{"compound": "Li₃PrBi₂", "space_group": "P3̄m1, No. 164", "method": "r2SCAN meta-GGA", "reflectance trough wavelength [nm]": 550, "R_min at the reflectivity dip [%]": 38}
{"compound": "Cu2MnCr3O8", "space_group": "R-3m", "method": "r2SCAN+U", "reflectance trough wavelength [nm]": 500, "R_min at the reflectivity dip [%]": 15}